DFT results

Sc2SbAsO6 (space group R3m) | PET-OMat-S+D3(BJ) (machine-learned potential) (remark: without LO-TO splitting) | highest phonon wavenumber at q = 0 (without LO–TO splitting): 741 cm-1
MgSSe2TeZn3 (space group No. 6) | PBEsol (remark: doubtful) | direction-averaged optical dielectric constant: 6.841 | orientationally averaged refractive index in the long-wavelength limit: 2.615
La3LuO6 (space group No. 156), P = 10 GPa | r²SCAN-L | theoretical band gap: 4.0 eV
CaH4KRb (space group No. 107) | PBEsol | electron band mass: 0.79 m₀
Al4As3In2N3 (space group No. 156) | PET-MAD-S 1.6 (machine-learned potential) | bulk modulus K: 94 GPa
Nb4Ti (space group No. 166) | PBEsol | average DOS within approximately ±0.2 eV of the Fermi level: 1.511 states/eV per atom
BaO8SrW2 (space group No. 82) | PBEsol | longitudinal sound velocity vl (polycrystalline): 4.022 km s⁻¹ | isotropic aggregate VS: 2.097 km s⁻¹ | elastic Debye temperature θD: 280.3 K
LiNbO3-type ZnTiO3 (space group R3c), +1.5% biaxial strain in the (0001) plane | HSE06 | theoretical band gap: 4.6 eV; vs measured: unstrained ZnTiO3 (R-3): band gap 3.1 eV
As2MgO6 (space group No. 162) | AM05 (remark: without LO-TO splitting) | highest phonon wavenumber at q = 0 (without LO–TO splitting): 727 cm-1
BiCd4P2Rb (space group No. 166) | MS-PBEl | average DOS within approximately ±0.2 eV of the Fermi level: 0.121 states/eV per atom
ZrNiSi4 (space group R-3m) | HSE06 (remark: doubtful: the average over energy may be far from the value at the Fermi level itself, and can even change the other way) | average DOS within approximately ±0.2 eV of the Fermi level: 0.213 states/eV per atom
V6B3C (space group Amm2), on the lattice of Mo6B3C | r²SCAN | average DOS within approximately ±0.2 eV of the Fermi level: 0.352 states/eV per atom
ordered Mg0.5Cd0.5O (space group No. 59) | HSE06 (remark: doubtful: it includes the strain energy of another functional's geometry) | E_form: -1.9 eV per atom
Sn2PtS3Se3 (space group Cm), at 2 GPa | r²SCAN+rVV10 | unit-cell edge length a: 19.03 Å | unit-cell edge length b: 3.687 Å | c lattice constant: 5.617 Å | ρ_calc: 6.452 g cm⁻³ | mean nearest-neighbour distance: 2.510 Å | shortest Pt–X distance (X in the first shell): 2.403 Å
As2CaMg3N6 (space group No. 1) | r²SCAN | mean bond length at the Ca site for 4-fold coordination: 2.371 Å
In2Li2SSe4Zn (space group No. 8) | r²SCAN | εs: 9
C6Hf2Mo3V (space group No. 156), lattice parameters set to Hf2Ta3VC6 values | r²SCAN+SOC | average DOS within approximately ±0.4 eV of the Fermi level: 0.457 states/eV per atom
Co2Fe7 (space group No. 162) | r²SCAN | unit-cell edge length a: 4.176 Å | c lattice constant: 5.909 Å | ρ_calc: 9.468 g cm⁻³ | mean nearest-neighbour distance: 2.390 Å
Ba3O9Sc4 (space group No. 148), +4.5% isotropic strain within the (11-20) plane | r²SCAN | strain-induced change in total energy: 46.37 meV atom⁻¹ | direction-averaged in-plane stress σip (positive for tension): 10.64 GPa
Hf2Si (space group No. 140), -1.2% isotropic strain within the (001) plane | r²SCAN | unit-cell edge length a: 6.481 Å | c lattice constant: 5.202 Å | ρ_calc: 11.71 g cm⁻³ | mean nearest-neighbour distance: 2.714 Å | shortest Hf–X distance (X in the first shell): 2.770 Å | longest Hf bond length in the first coordination shell: 3.459 Å; vs measured: unstrained Hf2Si (Al2Cu type, I4/mcm): a = 6.553, c = 5.186 Å; unstrained Hf2Si (tetragonal, I4/mcm): density 11.7 g/cm³ (calculated from lattice constants)
CaF6Rb2Zn (space group No. 225) | r²SCAN+D3(BJ) | E_form: -3.3 eV per atom
SiO2 (space group C2221) | r²SCAN | bulk modulus K: 20 GPa; vs measured: SiO2 (amorphous, silica glass): bulk modulus 37 GPa
ordered BiSe0.5S0.5 (space group No. 160) | r²SCAN | lowest zone-centre optic mode frequency (negative when imaginary): -48.42 cm-1
L10 IrV (space group No. 123), (100) plane strained biaxially by +1%, remaining dimensions unchanged | HSE06 (remark: without LO-TO splitting) | highest phonon wavenumber at q = 0 (without LO–TO splitting): 242 cm-1
AlV3 (space group No. 123), -2.4% isotropic strain within the (100) plane | LAK | average DOS within approximately ±0.2 eV of the Fermi level: 0.748 states/eV per atom | Fermi-surface average of vF: 2.806 10⁵ m/s
Ru2InSn (space group P4/mmm) | PBEsol+DMFT | largest long-lived d-shell local moment in the paramagnetic state: 0.069 μ_B | largest unscreened (instantaneous) d-shell local moment: 1.431 μ_B | quasiparticle mass renormalization: 1.165
MoPt (space group No. 51) | WC (remark: doubtful: it includes the strain energy of another functional's geometry) | E_form: -0.3 eV per atom
Ba2FeO6Sb (space group No. 225) | r²SCAN (remark: not the ground state) | lowest zone-centre optic mode frequency (negative when imaginary): 128.6 cm-1
Sr2CaO3 (space group P-3m1), -1% biaxial strain in the (0001) plane | rSCAN | strain-induced change in total energy: 2.147 meV atom⁻¹ | direction-averaged in-plane stress σip (positive for tension): -2.055 GPa
AlNb2W3 (space group No. 123) | HSE06 | E_form: 0.0 eV per atom
Cu4InSn (space group No. 216) | HSE06 | lowest zone-centre optic mode frequency (negative when imaginary): 61.09 cm-1
Br4HgLi2 (space group No. 121), P = 0.5 GPa | LDA | direction-averaged optical dielectric constant: 3.725 | orientationally averaged refractive index in the long-wavelength limit: 1.930 | double refraction (ne − no): 0.005